First-principles data

r2SCAN run on cubic tin disulfide [Fd3̄m] finished: calculated band gap = 1.53 eV; vs expt.: SnS2 (phase not stated): band gap = 2.18 eV (bulk)
r²SCAN+rVV10 run on hexagonal Re₂C [P6₃/mmc], (101̄0) surface finished: work function = 4.99 eV
r2SCAN run on YAlGe [P63/mmc], (10-14) surface finished: surface energy = 0.84 J/m2
r2SCAN run on orthorhombic TaMo₃ [Immm], (114) surface finished: surface energy = 3.28 J/m2
r2SCAN run on Ti3Mo [Immm], (105) surface finished: surface energy = 2.23 J/m2
strained cells' levels (r²SCAN, without spin-orbit coupling) run on trigonal Cu₅Sc₃Se₇ [P3], temperature: 300, bands: hse06, carriers: electrons, doping: 19 finished: electrons' deformation potential = 1.0 eV
r2SCAN run on tetragonal BaWS₄ [I4₁/a] finished: volume = 28.9 Å³/atom
PBEsol run on fluorite-type CuAl2 [Fm-3m] finished: formation energy = -0.18 eV/atom; vs expt.: CuAl2 (I4/mcm): formation enthalpy = -9.75 kcal/mol (298 K)
r2SCAN run on Cs2TlGe3F9 [P1] finished: electronic permittivity = 2.53, lowest optical vibration at Γ = 28 cm⁻¹, highest vibration at Γ, with the longitudinal shift = 582 cm⁻¹, mean frequency of the polar vibrations = 44 cm⁻¹
r2SCAN run on triclinic Li₁₈ZnNi₃Mn₄(CO₃)₈F₁₈ [P1̄] finished: shear modulus = 50 GPa, Young's modulus = 128 GPa
r²SCAN+rVV10 run on orthorhombic U₈VMo₂Tc [Pmmm] finished: shear modulus = 100 GPa, Young's modulus = 257 GPa
PBEsol, harmonic run on La2SbTe [R-3m] finished: lowest optical phonon at Γ (negative if imaginary) by PBEsol = 99 cm⁻¹, highest phonon at Γ without the LO shift by PBEsol = 152 cm⁻¹, lowest phonon among the waves that double the cell (negative if imaginary) by PBEsol = 55 cm⁻¹, most imaginary phonon (negative, or 0 if there is none) by PBEsol = 0 cm⁻¹, top of the phonon spectrum by PBEsol = 152 cm⁻¹, mean phonon frequency by PBEsol = 105 cm⁻¹